DFT results

At the r²SCAN+U level, Mn2Ti2O7 [C2/m] shows an electron density of states mass of 1.2 m_e, an effective density of conduction states at 300 K of 3.5e+19 per cm³, a distance to the next conduction band of its spin of 0.96 eV, a distance to the conduction bottom of the other spin of 2.30 eV, a hole mass of 1.9 m_e and a hole density of states mass of 1.3 m_e.
According to r2SCAN, Rb<sub>2</sub>PbSnO<sub>4</sub> [Pmn2<sub>1</sub>, no. 31] has an electron density of states mass of 1.3 m_e, an effective density of conduction states at 300 K of 3.7e+19 per cm³, a distance to the next conduction band of 0.00 eV, a hole mass of 1.0 m_e, a hole density of states mass of 8.9 m_e and an effective density of valence states at 300 K of 6.7e+20 per cm³.
According to r2SCAN, LiNbO3-type LiOsO<sub>3</sub> [R3c, no. 161] has an electron density of states mass of 1.8 m_e, an effective density of conduction states at 300 K of 6e+19 per cm³, a distance to the next conduction band of its spin of 0.46 eV, a hole mass of 1.1 m_e, a hole density of states mass of 4.4 m_e and an effective density of valence states at 300 K of 2.3e+20 per cm³.
At the r2SCAN level, BaY2O4 [Cmcm] shows an electron density of states mass of 0.67 m_e, an effective density of conduction states at 300 K of 1.4e+19 per cm³, a distance to the next conduction band of 0.35 eV, a hole mass of 3.5 m_e, a hole density of states mass of 7.9 m_e and an effective density of valence states at 300 K of 5.6e+20 per cm³.
According to r2SCAN, BaAl<sub>2</sub>Ti<sub>2</sub>O<sub>8</sub> [P-3, no. 147] has an electron density of states mass of 24 m_e, an effective density of conduction states at 300 K of 2.9e+21 per cm³, a distance to the next conduction band of 0.00 eV, a hole mass of 5.0 m_e, a hole density of states mass of 11 m_e and an effective density of valence states at 300 K of 8.9e+20 per cm³.
According to r2SCAN, SbO(PO<sub>4</sub>) [C2/c, no. 15] has an electron density of states mass of 0.64 m_e, an effective density of conduction states at 300 K of 1.3e+19 per cm³, a distance to the next conduction band of 2.45 eV, a hole mass of 4.7 m_e, a hole density of states mass of 5.6 m_e and an effective density of valence states at 300 K of 3.3e+20 per cm³.
According to r²SCAN+U+rVV10, K2PbMnI6 [R-3] has an electron density of states mass of 1.2 m_e, an effective density of conduction states at 300 K of 3.2e+19 per cm³, a distance to the next conduction band of its spin of 0.36 eV, a hole mass of 3.3 m_e, a hole density of states mass of 4.1 m_e and an effective density of valence states at 300 K of 2.1e+20 per cm³.
At the r²SCAN+rVV10 level, C<sub>5</sub>H<sub>11</sub>ClN<sub>4</sub>O [P2<sub>1</sub>, no. 4] shows an electron density of states mass of 7.7 m_e, an effective density of conduction states at 300 K of 5.4e+20 per cm³, a distance to the next conduction band of 0.00 eV, a hole mass of 13 m_e, a hole density of states mass of 8.2 m_e and an effective density of valence states at 300 K of 5.9e+20 per cm³.
According to r2SCAN, Li<sub>2</sub>SrBe<sub>4</sub>O<sub>6</sub> [P4/ncc, no. 130] has an electron density of states mass of 2.7 m_e, an effective density of conduction states at 300 K of 1.1e+20 per cm³, a distance to the next conduction band of 0.00 eV, a hole mass of 3.7 m_e, a hole density of states mass of 11 m_e and an effective density of valence states at 300 K of 9e+20 per cm³.
At the r²SCAN+rVV10 level, C<sub>11</sub>H<sub>16</sub>Cl<sub>4</sub> [P2<sub>1</sub>, no. 4] shows an electron density of states mass of 6.4 m_e, an effective density of conduction states at 300 K of 4e+20 per cm³, a distance to the next conduction band of 0.13 eV, a hole mass of 29 m_e, a hole density of states mass of 14 m_e and an effective density of valence states at 300 K of 1.3e+21 per cm³.
According to r2SCAN, NaAc<sub>2</sub>OsO<sub>6</sub> [P2<sub>1</sub>/c, no. 14] has an electron density of states mass of 3.9 m_e, an effective density of conduction states at 300 K of 1.9e+20 per cm³, a distance to the next conduction band of its spin of 0.07 eV, a hole mass of 4.1 m_e, a hole density of states mass of 4.6 m_e and an effective density of valence states at 300 K of 2.4e+20 per cm³.
At the r²SCAN+rVV10 level, TlIn2NpI6 [R3] shows an electron density of states mass of 18 m_e, an effective density of conduction states at 300 K of 1.9e+21 per cm³, a distance to the next conduction band of its spin of 0.04 eV, a distance to the conduction bottom of the other spin of 0.76 eV, a hole mass of 2.4 m_e and a hole density of states mass of 1.9 m_e.
At the r²SCAN+rVV10 level, SbSCl<sub>9</sub> [C2/m, no. 12] shows an electron density of states mass of 0.80 m_e, an effective density of conduction states at 300 K of 1.8e+19 per cm³, a distance to the next conduction band of 0.37 eV, a hole mass of 4.5 m_e, a hole density of states mass of 5.4 m_e and an effective density of valence states at 300 K of 3.1e+20 per cm³.
At the r²SCAN+U+rVV10 level, Li2Fe2Cl7 [C2/m] shows an electron density of states mass of 5.5 m_e, an effective density of conduction states at 300 K of 3.2e+20 per cm³, a distance to the next conduction band of its spin of 1.04 eV, a hole mass of 6.1 m_e, a hole density of states mass of 7.5 m_e and an effective density of valence states at 300 K of 5.2e+20 per cm³.
At the r²SCAN+U+rVV10 level, Na<sub>2</sub>MoBr<sub>6</sub> [R-3, no. 148] shows an electron density of states mass of 0.90 m_e, an effective density of conduction states at 300 K of 2.1e+19 per cm³, a distance to the next conduction band of its spin of 2.57 eV, a distance to the conduction bottom of the other spin of 1.57 eV, a hole mass of 2.4 m_e and a hole density of states mass of 4.6 m_e.
At the r2SCAN level, LiCa2NSe [P4/mmm] shows an electron density of states mass of 0.39 m_e, an effective density of conduction states at 300 K of 6.2e+18 per cm³, a distance to the next conduction band of 1.06 eV, a hole mass of 0.74 m_e, a hole density of states mass of 1.8 m_e and an effective density of valence states at 300 K of 6e+19 per cm³.
At the r2SCAN level, Na<sub>2</sub>Cr<sub>2</sub>TaSe<sub>6</sub> [C2/m, no. 12] shows an electron density of states mass of 4.1 m_e, an effective density of conduction states at 300 K of 2.1e+20 per cm³, a distance to the next conduction band of its spin of 0.01 eV, a distance to the conduction bottom of the other spin of 0.07 eV, a hole mass of 1.9 m_e and a hole density of states mass of 3.0 m_e.
According to r²SCAN+rVV10, NaCaLaCl<sub>6</sub> [P-31c, no. 163] has an electron density of states mass of 44 m_e, an effective density of conduction states at 300 K of 7.3e+21 per cm³, a distance to the next conduction band of 0.00 eV, a hole mass of 2.7 m_e, a hole density of states mass of 3.6 m_e and an effective density of valence states at 300 K of 1.7e+20 per cm³.
At the r2SCAN level, NaYbF<sub>4</sub> [P1, no. 1] shows an electron density of states mass of 35 m_e, an effective density of conduction states at 300 K of 5.3e+21 per cm³, a distance to the next conduction band of its spin of 0.01 eV, a hole density of states mass of 33 m_e, an effective density of valence states at 300 K of 4.8e+21 per cm³ and a distance to the next valence band of its spin of 0.01 eV.
At the r2SCAN level, LiB<sub>2</sub>PO<sub>6</sub> [C2/c, no. 15] shows an electron density of states mass of 0.60 m_e, an effective density of conduction states at 300 K of 1.2e+19 per cm³, a distance to the next conduction band of 0.94 eV, a hole mass of 1.9 m_e, a hole density of states mass of 2.0 m_e and an effective density of valence states at 300 K of 6.9e+19 per cm³.
According to r²SCAN+rVV10, C14H20N6NiS4 [P-1] has an electron density of states mass of 11 m_e, an effective density of conduction states at 300 K of 8.9e+20 per cm³, a distance to the next conduction band of 0.07 eV, a hole mass of 16 m_e, a hole density of states mass of 9.7 m_e and an effective density of valence states at 300 K of 7.6e+20 per cm³.
At the r2SCAN level, Rb<sub>2</sub>HoYO<sub>4</sub> [P-3m1, no. 164] shows an electron density of states mass of 1.4 m_e, an effective density of conduction states at 300 K of 4.2e+19 per cm³, a distance to the next conduction band of 0.53 eV, a hole mass of 3.6 m_e, a hole density of states mass of 6.9 m_e and an effective density of valence states at 300 K of 4.6e+20 per cm³.
According to r²SCAN+rVV10, Na<sub>2</sub>AgPbCl<sub>8</sub> [P-1, no. 2] has an electron density of states mass of 16 m_e, an effective density of conduction states at 300 K of 1.6e+21 per cm³, a distance to the next conduction band of its spin of 0.12 eV, a hole mass of 12 m_e, a hole density of states mass of 11 m_e and an effective density of valence states at 300 K of 8.7e+20 per cm³.
According to r²SCAN+rVV10, Rb6HBr3Cl2 [C2/m] has an electron density of states mass of 0.89 m_e, an effective density of conduction states at 300 K of 2.1e+19 per cm³, a distance to the next conduction band of 0.93 eV, a hole mass of 28 m_e, a hole density of states mass of 17 m_e and an effective density of valence states at 300 K of 1.8e+21 per cm³.